DFT results

crystal; case; functional; remark; result
the C11b MoSi2(110) / 7 atomic planes of Ta-terminated rock-salt TaN(111) / C11b MoSi2(110) junction; listed from the bottom up, matched at 3:7:3 surface cells, strained by up to 3.3%, each crystal's close-packed rows turned from the last one's by 19° then 19°; r2SCAN; "an idealized interface; a lower structure may exist"; "bottom MoSi2 net charge per area (Bader partitioning) -3.6 e/nm²; σ_Bader(TaN) 7.3 e/nm²; Bader net charge per unit area, upper MoSi2 -3.7 e/nm²"
C11b MoSi2(110) / CsCl-type RhAl(110) junction; listed from the bottom up, matched at 8:11 surface cells, strained by up to 2.2%, each crystal's close-packed rows turned from the last one's by 13°; r2SCAN; an idealized interface; "bottom MoSi2 net charge per area (Bader partitioning) -0.8 e/nm²; Bader net charge per unit area, upper RhAl 0.8 e/nm²"